Calculated properties

PBEsol on r²SCAN+rVV10 geometries gives a vacuum-separated ZrO2 (-111) slab containing 6 cation layers and constructed from the monoclinic structure (space group P21/c) (2 Zr of the second cation layer replaced by Dy, with 1 O vacancy, per 44 Å² cell, no adsorbates) (remark: the same calculation in r2SCAN+rVV10 missed its lab check; includes a move of the O vacancy to the surface) a segregation energy from the film's middle (negative if favorable) of -0.514 eV per Dy.